DFT results

Calculations on scandium hafnium nitride (Sc3Hf2N4) (C2/m) with HSE06 yield a N(E) within ~0.4 eV of EF of 0.233 states/eV per atom.

Calculations on the Ba-Pd-Sn compound Ba2PdSn3 (Fmmm) with MS-B86bl yield a N(E) within ~0.4 eV of EF of 0.541 states/eV per atom.

Calculations on ZrTaSi2C4 (P1) with PBEsol yield a N(E) within ~0.4 eV of EF of 0.253 states/eV per atom and a formation energy referenced to the Cm phases of TaSiC2 and ZrSiC2 of -9.998 meV atom⁻¹.

Calculations on Ag substituting for Mg (next to 9 In and 3 Mg) in Mg4In3 (P63/m) (1 in 16) with r2SCAN+SOC yield a N(E) within ~0.4 eV of EF of 0.371 states/eV per atom.

With HSE06, we obtain for neutral interstitial C in Mo-Cu-Al compound Mo2CuAl9 (P312) (calculated in a cell of 36 atoms) a N(E) within ~0.4 eV of EF of 0.230 states/eV per atom.

Calculations on the (001) surface of ZrBi (P213) (11.5 Å film) with LDA yield a N(E) within ~0.4 eV of EF of 0.703 states/eV per atom.

With rVV10, we obtain for Au incorporated on the Ta sublattice in 2H-TaSe2 (1-in-8 replacement) (remark: doubtful: the cells may differ in a second way, such as a distortion that only some of them made, so their differences needn't come from the stated change) a N(E) within ~0.4 eV of EF of 0.511 states/eV per atom.

Calculations on the Ta-Ru-Pt compound TaRuPt2 (P4/mmm) with PBEsol yield a N(E) within ~0.4 eV of EF of 0.521 states/eV per atom.

Calculations on a neutral Co vacancy in MgCoCuO4 (Imma) (28-atom cell) with PBEsol yield a N(E) within ~0.4 eV of EF of 0.604 states/eV per atom, a spin polarization ratio near the Fermi energy of -14.92 %, a net magnetic moment of the simulation cell (spin only) of 6.966 μ_B and a maximum spin magnetic moment on a single atom of 0.834 μ_B.

With LDA, we obtain for a neutral Zr vacancy in Hf2Zr2NbS10 (P-3m1) (45-atom cell) (remark: doubtful: the cells may differ in a second way, such as a distortion that only some of them made, so their differences needn't come from the stated change) a N(E) within ~0.4 eV of EF of 0.158 states/eV per atom.

With r²SCAN, we obtain for Ni incorporated on the As sublattice in luzonite (Cu3AsS4) (1-in-5 replacement) a N(E) within ~0.4 eV of EF of 0.318 states/eV per atom.

Calculations on neutral interstitial Zn in lanthanum palladium zinc germanide (La2Pd3ZnGe4) (P-4m2) (calculated in a cell of 30 atoms) with HSE06 yield a N(E) within ~0.4 eV of EF of 0.299 states/eV per atom.

Calculations on Sn5Te7 (P-3m1) with r2SCAN+rVV10 yield a N(E) within ~0.4 eV of EF of 0.487 states/eV per atom.

Calculations on Cu3Zn (C2/m) with HSEsol yield a N(E) within ~0.4 eV of EF of 0.209 states/eV per atom.

With optPBE-vdW, we obtain for neutral interstitial H in scandium indium nitride (Sc6In2N) (Fm-3m) (calculated in a cell of 36 atoms) a N(E) within ~0.4 eV of EF of 0.929 states/eV per atom.

Calculations on a neutral N vacancy (next to 5 Hf and 1 Ti) in Hf3TiN4 (Cmmm) (32-atom cell) with r²SCAN yield a N(E) within ~0.4 eV of EF of 0.360 states/eV per atom.

With HSEsol, we obtain for neutral interstitial As in ordered CaCuAs0.5Sb0.5 (P-6m2) (calculated in a cell of 24 atoms) a N(E) within ~0.4 eV of EF of 0.216 states/eV per atom.

With r2SCAN+D3(BJ)-ATM+SOC, we obtain for a neutral As-site vacancy (site 2 of 3) in La8As5S3 (R-3m) (calculated in a cell of 32 atoms) a N(E) within ~0.4 eV of EF of 0.438 states/eV per atom.

Calculations on a neutral Ir-site vacancy in niobium iridium silicide (Nb2IrSi2) (C2/m) (calculated in a cell of 30 atoms) with r²SCAN yield a N(E) within ~0.4 eV of EF of 0.459 states/eV per atom.

With r²SCAN, we obtain for Cu incorporated on the Ni sublattice in Zr-Fe-Ni compound Zr4FeNi (I422) (1-in-4 replacement) a N(E) within ~0.4 eV of EF of 1.072 states/eV per atom.

With r²SCAN, we obtain for the Sr-Mg-Ag compound SrMgAg5 (I-4m2) a N(E) within ~0.4 eV of EF of 0.343 states/eV per atom.

With WC, we obtain for tetrataenite (FeNi) a N(E) within ~0.4 eV of EF of 0.847 states/eV per atom, a spin polarization ratio near the Fermi energy of -17.78 % and a maximum spin magnetic moment on a single atom of 2.539 μ_B. As measured, Fe0.5Ni0.5 (alloy, Fm-3m) has an ordered moment of 2.54 μB (single crystal, for Fe, 300 K, disordered, neutron scattering).

With r2SCAN+D3(BJ)-ATM, we obtain for Re incorporated on the Cu sublattice in Au-Cu compound Au3Cu (Pm-3m) (1-in-8 replacement) a N(E) within ~0.4 eV of EF of 0.433 states/eV per atom.

With LDA, we obtain for ordered Ge2.5Si1.5C3 (Cm) a N(E) within ~0.4 eV of EF of 0.096 states/eV per atom.

Calculations on Cd incorporated on the In sublattice (site 2 of 4) in indium gallium aluminum antimonide (In4GaAlSb6) (Pmm2) (1-in-8 replacement) with HSE06 yield a N(E) within ~0.4 eV of EF of 0.363 states/eV per atom.

With r²SCAN, we obtain for a neutral Pd vacancy in Mg4IrPdGe2 (P-6m2) (32-atom cell) a N(E) within ~0.4 eV of EF of 0.216 states/eV per atom.

With r²SCAN, we obtain for the Fe-Pt-Pd compound Fe4Pt5Pd (P4/mmm) a N(E) within ~0.4 eV of EF of 0.683 states/eV per atom, a spin polarization ratio near the Fermi energy of -45.10 % and a maximum spin magnetic moment on a single atom of 3.287 μ_B.

With HSE12s, we obtain for zirconium indium nitride (Zr6In2N) (Fm-3m) a N(E) within ~0.4 eV of EF of 0.829 states/eV per atom.

With r2SCAN-L, we obtain for the Ti-Fe compound Ti3Fe (Pm-3n) a N(E) within ~0.4 eV of EF of 1.688 states/eV per atom.

Calculations on Pt incorporated on the Cu sublattice in Ca-Cu-Ga compound CaCu2Ga3 (P6/mmm) (1-in-12 replacement) with PBEsol yield a N(E) within ~0.4 eV of EF of 0.275 states/eV per atom.

Calculations on Se incorporated on the P sublattice in chromium aluminum phosphide (Cr6AlP) (Pm-3) (1-in-4 replacement) with HSE06 yield a N(E) within ~0.4 eV of EF of 0.481 states/eV per atom.

With PBEsol, we obtain for Se incorporated on the S sublattice in rocksalt ScS (doped with 3.7% selenium) a N(E) within ~0.4 eV of EF of 0.516 states/eV per atom.